HSE06 hybrid DFT run on stibioclaudetite (SbAsO3) (P21/c), Se on As's site finished: (+/−) charge transition level above the VBM = 2.69 eV, (+/−) charge transition level below the CBM = 1.81 eV, (−/3−) charge transition level above the VBM = 3.53 eV, (−/3−) charge transition level below the CBM = 0.97 eV
r2SCAN+rVV10 with HSE06 band edges run on Na2AuSb (Cmcm), C substituting for Sb (remark: further charges may be stable) finished: (+/0) charge transition level above the VBM = 0.20 eV, (+/0) charge transition level below the CBM = 0.46 eV
r2SCAN with HSE06 band edges run on Cu4SiP8 (I4_1/a), Ge substituting for P, Wyckoff position 16f (0.15, 0.48, 0.1) finished: (0/−) charge transition level above the VBM = 0.16 eV, (0/−) charge transition level below the CBM = 1.76 eV
r2SCAN+rVV10 with HSE06 band edges run on Ag2SnSeS2 (Cmc2_1), Sb substituting for Sn finished: (+/0) charge transition level above the VBM = 0.53 eV, (+/0) charge transition level below the CBM = 0.51 eV, (0/−) charge transition level above the VBM = 0.55 eV, (0/−) charge transition level below the CBM = 0.49 eV
HSE06 hybrid DFT run on delafossite CuGaO2, F substituting for O finished: (+/0) charge transition level above the VBM = 2.38 eV, (+/0) charge transition level below the CBM = 0.07 eV
HSE06 hybrid DFT run on wolframite-type ScTaO4 (P2/c), interstitial O finished: (3+/2+) charge transition level above the VBM = 0.41 eV, (3+/2+) charge transition level below the CBM = 5.41 eV, (2+/+) charge transition level above the VBM = 1.02 eV, (2+/+) charge transition level below the CBM = 4.80 eV, (+/0) charge transition level above the VBM = 1.07 eV, (+/0) charge transition level below the CBM = 4.75 eV
HSE06 hybrid DFT run on Y4GeO8 (Pnma), native Y interstitial finished: (3+/+) charge transition level above the VBM = 2.61 eV, (3+/+) charge transition level below the CBM = 2.40 eV
r2SCAN+rVV10 with HSE06 band edges run on Ta6O13(TeO3)2 (P63/m), Te vacancy finished: (2+/0) charge transition level above the VBM = 1.64 eV, (2+/0) charge transition level below the CBM = 2.70 eV, (0/2−) charge transition level above the VBM = 1.73 eV, (0/2−) charge transition level below the CBM = 2.60 eV, (2−/4−) charge transition level above the VBM = 2.09 eV, (2−/4−) charge transition level below the CBM = 2.25 eV